Simulation summary

monoclinic SnSiO4 in P2/c, no. 13 by r²SCAN => formation energy -2.30 eV per atom
hexagonal Ca2Cu2PAs in P-6m2, no. 187, [1-100] axis strained uniaxially by +1.6% by r²SCAN (remark: doubtful: the gap is so narrow that the bands may be crossed or inverted) => computed smallest direct gap 0.998 eV
trigonal potassium iridium telluride KIrTe2 in P-3m1, no. 164 by optB88-vdW => volume 28.8 Å³ per atom
SrIr2In2 in I4/mmm by BEEF-vdW => volume 23.4 Å³ per atom
tetragonal Mn-Fe-In compound MnFeIn2 in P4/mmm, no. 123 by PBEsol+DMFT => largest lasting moment of a d shell in the paramagnet 3.214 μB, largest instantaneous moment of a d shell 3.423 μB
monoclinic SiO2 in P2_1/c, no. 14, biaxial ε∥ = +0.75%, (100) plane by non-SCC DFTB (tight binding) => energy relative to the unstrained cell 0.026 meV/atom, mean in-plane stress, positive in tension 0.267 GPa
AlBN2 in Pmn21 by HSE => computed smallest direct gap 6.040 eV
monoclinic gold tin sulfide Au2SnS3 in Cc, no. 9 by HISS+SOC => computed smallest direct gap 2.152 eV
tetragonal potassium sodium cadmium telluride KNaCdTe2 in I-4m2, no. 119 by r²SCAN => volume 34.0 Å³ per atom
cubic Zr-Cu-Ga compound ZrCu2Ga in Fm-3m, no. 225 by r2SCAN+rVV10+SOC => volume 14.6 Å³ per atom
monoclinic K2SnCl2I4 in C2/m, no. 12 by rev-vdW-DF2 => hole mass (harmonic mean over directions) 0.894 m_e
tetragonal tungsten germanide WGe in P4/nmm, no. 129 by LDA => lowest optical phonon at the zone centre (negative if imaginary) 143.2 cm⁻¹
tetragonal Mg-Zn-Zr-Rh compound MgZn3Zr4Rh4 in I4mm, no. 107, [001] axis strained by -2.4%, remaining dimensions unchanged by GGA-PBEsol => density of states within about 0.4 eV of the Fermi level 0.587 states/eV per atom, energy relative to the unstrained cell 6.348 meV/atom, uniaxial stress, positive in tension -5.375 GPa
trigonal magnesium zinc oxide MgZn5O6 in P-3m1, no. 164, P = 6 GPa by GGA-PBEsol => lowest optical phonon at the zone centre (negative if imaginary) 71.29 cm⁻¹, mean electronic relative permittivity 4.873, long-wavelength refractive index (mean over directions) 2.208, birefringence (extraordinary less ordinary index) -0.024
orthorhombic La-Ni-Zn compound La2NiZn in Amm2, no. 38, biaxial ε∥ = +1.5%, (001) plane by PET-OMat-S (machine-learned potential) => energy relative to the unstrained cell 1.713 meV/atom, mean in-plane stress, positive in tension 0.731 GPa
Na2PdO3 in C2/m by GGA-PBEsol => elastic Debye temperature 502.2 K
MoPt4 in I4/m by MEAM (force field) => elastic constant C44 86.85 GPa, Poisson's ratio (Hill average) 0.386, longitudinal speed of sound in a polycrystal 4.291 km/s, transverse speed of sound in a polycrystal 1.847 km/s, elastic Debye temperature 252.4 K
orthorhombic Co-Rh-Ni-Zn compound Co2RhNi3Zn6 in Immm, no. 71 by LDA (VWN) => computed band gap 0.00 eV
rhombohedral silver fulminate (AgNCO) by GGA-PBEsol => lowest optical phonon at the zone centre (negative if imaginary) 20.32 cm⁻¹, mean electronic relative permittivity 3.801, long-wavelength refractive index (mean over directions) 1.950, birefringence (extraordinary less ordinary index) 0.356
tetragonal SnTiGe2Te2 in P4mm, no. 99, [001] axis strained uniaxially by +2.4% by r²SCAN (remark: without LO-TO splitting) => highest zone-center phonon frequency 214 cm⁻¹
Hg3BeSe2Te2 in Pmm2 by GGA-PBEsol => formation energy -0.21 eV per atom
orthorhombic In3AlAs2Sb2 in Fmm2, no. 42 by r²SCAN => formation energy -0.32 eV per atom
tetragonal Cu-Pd-Zn compound Cu2PdZn4 in I4/mmm, no. 139 by PET-OMAD-S (machine-learned potential) => volume 14.2 Å³ per atom
TiP-type ZrAs in P6_3/mmc, no. 194 by GGA-PBEsol => density of states within about 0.2 eV of the Fermi level 0.300 states/eV per atom